PBE gives a sheet of CrSBr (in-plane uniaxial ε = +2.4%, ⊥ shortest lattice translation, other dimensions kept constant) an ionisation energy of 6.0 eV.

PBEsol predicts that a sheet of HfZrP2F2 (remark: doubtful) has an ionisation energy of 5.8 eV.

PBE+D4 predicts that a sheet of Bi2Sb2SeTe2S3 (remark: doubtful) has an ionisation energy of 5.0 eV.

HSE06 predicts that a sheet of TiCl3 has an ionisation energy of 6.9 eV.

HSE06 predicts that a sheet of ScSbSeTe2 (remark: doubtful) has an ionisation energy of 6.2 eV.

PBEsol gives a sheet of MoSSe an ionisation energy of 5.6 eV.

PBE predicts that a sheet of Hf3TiSe8 (uniaxially strained in-plane by -0.5%, normal to a shortest lattice vector) has an ionisation energy of 5.4 eV.

revTPSS predicts that a sheet of WMoO6 (remark: doubtful) has an ionisation energy of 8.2 eV.

r2SCAN predicts that a sheet of BSb has an ionisation energy of 4.7 eV.

PBE gives a sheet of Ge2Bi3SbTe8 (biaxially strained in plane by +3%) an ionisation energy of 5.2 eV.

HSE06@PBE gives a sheet of MoCl3 (remark: not the ground state) an ionisation energy of 5.8 eV.

revPBE predicts that a sheet of Ti2S3Se (uniaxially strained by -1% along a shortest lattice vector) has an ionisation energy of 6.0 eV.

PBEsol predicts that a sheet of InS (+2.4% uniaxial strain along the shortest lattice vector, other dimensions fixed) has an ionisation energy of 6.3 eV.

PBEsol gives a sheet of SnZnSSe (in-plane uniaxial ε = +2%, ⊥ shortest lattice translation, other dimensions kept constant) (remark: doubtful) an ionisation energy of 5.0 eV.

PBE+D4 predicts that a sheet of Bi2S3 has an ionisation energy of 6.0 eV.

PBE predicts that a sheet of SnMgO2 (biaxially strained in plane by -1%) has an ionisation energy of 5.0 eV.

PBEsol gives a sheet of In2PBr (biaxially strained in plane by +1.2%) (remark: doubtful: the k-points may have missed a band edge, or a crossing of bands) an ionisation energy of 5.6 eV.

PBEsol+D3(BJ) gives a sheet of BiSbTe3 an ionisation energy of 5.0 eV.

HSE06@PBE gives a sheet of SnGeSeTe (uniaxially strained by +1.6% along a shortest lattice vector) (remark: doubtful) an ionisation energy of 4.0 eV.

TPSS predicts that a sheet of BiSbS3 has an ionisation energy of 5.8 eV.

WC gives a sheet of SnO an ionisation energy of 5.5 eV.

PBEsol predicts that a sheet of Mn2AsPS6 (remark: doubtful) has an ionisation energy of 4.9 eV.

PBE+U gives a sheet of WO2 an ionisation energy of 6.3 eV.

PBE gives a sheet of TiSnS4 (constrained to the TiSnSe4 lattice) an ionisation energy of 6.8 eV.